{"compound": "AlLiO6Si2", "space_group": "C222, no. 21", "system": "neutral point defect Al(i), 40-atom cell, from the pure elements", "method": "optB88-vdW", "remark": "doubtful: it includes the strain energy of another functional's geometry", "formation energy [eV]": 3.60}
{"compound": "HfNi2Si3", "space_group": "C2/m", "system": "neutral Hf interstitial, 48-atom cell, from the pure elements", "method": "r2SCAN+rVV10", "formation energy [eV]": 3.71}
{"compound": "Ca3Ge2In4", "space_group": "P31m, no. 157", "system": "neutral point defect V(In) (12-fold site), 27-atom cell, from the pure elements", "method": "MACE-MPA-0 (machine-learned potential)", "formation energy [eV]": 0.44}
{"compound": "Ba3Nb2O9Ti", "space_group": "P-3m1, no. 164", "system": "neutral point defect V(Ba) (site 1 of 2), 30-atom cell, from the pure elements", "method": "r2SCAN", "formation energy [eV]": 3.75}
{"compound": "C3N", "space_group": "Cmmm, no. 65", "system": "neutral point defect C(N), 32-atom cell, C-rich", "method": "LDA", "remark": "doubtful: it includes the strain energy of another functional's geometry", "formation energy [eV]": 4.35}
{"compound": "Ni3Ga7", "space_group": "Im-3m", "system": "neutral Ga vacancy (7-fold site), 40-atom cell, Ga-rich", "method": "PET-OMat-S (machine-learned potential)", "formation energy [eV]": 1.33}
{"compound": "Al2Cu9Y3", "space_group": "C2/m, no. 12", "system": "neutral point defect Al(Cu) (10-fold site), 28-atom cell, from the pure elements", "method": "HSE06", "remark": "doubtful: it includes the strain energy of another functional's geometry", "formation energy [eV]": -0.53}
{"compound": "Zr3NbC2N2", "space_group": "R-3m", "system": "neutral Zr-on-Nb antisite, 32-atom cell, from the pure elements", "method": "r2SCAN+SOC", "formation energy [eV]": -0.64}
{"compound": "Ir2MoTa", "space_group": "P4/mmm, no. 123", "system": "neutral point defect V(Ir), 32-atom cell, from the pure elements", "method": "r2SCAN", "formation energy [eV]": 3.70}
{"compound": "YNiCuZn", "space_group": "R3m", "system": "neutral Zn vacancy, 32-atom cell, from the pure elements", "method": "r2SCAN", "formation energy [eV]": 1.95}
{"compound": "GaIn7P7Sb", "space_group": "Cm, no. 8", "system": "neutral point defect V(P) (site 4 of 7), 32-atom cell, from the pure elements", "method": "HSE06", "remark": "doubtful: it includes the strain energy of another functional's geometry", "formation energy [eV]": 2.76}
{"compound": "Ge2HfRh3", "space_group": "P63/mmc, no. 194", "system": "neutral point defect Rh(i), 36-atom cell, from the pure elements", "method": "PET-MAD-S 1.6 (machine-learned potential)", "formation energy [eV]": 1.37}
{"compound": "Mo2NbW", "space_group": "P4/mmm, no. 123", "system": "neutral point defect Mo(Nb), 32-atom cell, from the pure elements", "method": "r2SCAN", "formation energy [eV]": 0.28}
{"compound": "FeSb4", "space_group": "C2221, no. 20", "system": "neutral point defect N(i), 30-atom cell, Fe-rich", "method": "r2SCAN+rVV10", "remark": "doubtful: it includes the strain energy of another functional's geometry", "formation energy [eV]": 1.73}
{"compound": "N3NbTa2", "space_group": "P63/mmc, no. 194", "system": "neutral point defect B(i), 48-atom cell, from the pure elements", "method": "HSE06", "remark": "doubtful: it includes the strain energy of another functional's geometry", "formation energy [eV]": 3.18}
{"compound": "F4H4O2RbV", "space_group": "C2/c, no. 15", "system": "neutral point defect v(H) (site 2 of 2), 24-atom cell, from the pure elements", "method": "HSE06", "remark": "doubtful: it includes the strain energy of another functional's geometry", "formation energy [eV]": 1.64}